HSE run on monoclinic Ga₂O₃, iron incorporated on the gallium sublattice paired with magnesium incorporated on the gallium sublattice (Fe_{Ga}–Mg_{Ga}), charge -1, spin 5/2, on the Ga site with 6 O at a mean 2.00 Å and the Ga site with 6 O at a mean 2.00 Å, about C1 symmetry, nucleus: Fe with 6 O at 1.89 to 2.17 Å, part of the defect and with the most spin (remark: transition-metal guests' couplings missed their lab check; the orbital term is left out, and may be large) finished: isotropic ⁵⁷Fe hyperfine coupling a = -20.9 MHz, axial ⁵⁷Fe hyperfine coupling b (A∥ = a + 2b) = 0.09 MHz
PBEsol on HSE06 geometries run on wurtzite GaN, iron incorporated on the gallium sublattice paired with lithium incorporated on the gallium sublattice (Fe_{Ga}–Li_{Ga}), charge 0, spin 5/2, about C1 symmetry, nucleus: Fe with 4 N at 1.85 to 1.95 Å, part of the defect and with the most spin (remark: transition-metal guests' couplings missed their lab check; the ground state is unsure; may be spin-contaminated; not a gapped ground state in this method; the orbital term is left out, and may be large) finished: isotropic ⁵⁷Fe hyperfine coupling a = -9.14 MHz, axial ⁵⁷Fe hyperfine coupling b (A∥ = a + 2b) = -1.73 MHz